Calculated properties

Compound  Functional  Remark  Activation energy E_a (reference: reactants adsorbed separately) [eV]
reaction HfF4* + Si* → HfF3* + SiF* on Si-terminated HfSi(210) (axes b < c < a)  optB88-vdW//rev-vdW-DF2  the same calculation in rev-vdW-DF2 missed its lab check; the saddle is only one stage's, and another may be higher; the barrier may be too low, as DFT didn't follow the whole path; DFT didn't follow the whole path  1.17